Calculated properties

Crystal, Case, Theory, Remark, Arrhenius activation energy for molecular desorption (400 °C) [eV], Decadic logarithm of the molecular desorption rate constant in s⁻¹ at 250 °C, Decadic logarithm of the molecular desorption rate constant in s⁻¹ at 400 °C, Decadic logarithm of the molecular desorption rate constant in s⁻¹ at 550 °C
surface-hydroxylated (1̄11)-oriented monoclinic HfO₂ carrying 2.3 terminally bound and 2.3 bridged OH per nm², "MoO2Cl2 adsorbed on a full inhibitor layer of (dimethylamino)trimethylsilane (bound by SiMe3(NMe2) + H* → SiC3H9* + C2H7N; 3.1 per nm²), less one molecule per cell,, slab cell with a surface area of 1.31 nm²", transition-state theory on ωB97M-V//r2SCAN+rVV10, not checked against measurements; the reference layer relaxed to a lower form; with estimated vibrations, 1.92, -1.4, 2.7, 5.3